DFT results

ZrCs4GeCl12 in R-3m / PBEsol / single-crystal elastic constant C33: 20.43 GPa / single-crystal elastic constant C44: 5.38 GPa / polycrystalline Poisson's ratio ν (Hill average): 0.273 / polycrystalline longitudinal elastic wave velocity vl: 2.364 km s⁻¹ / vt (polycrystal): 1.320 km s⁻¹ / elastic-constant Debye temperature TD: 140.4 K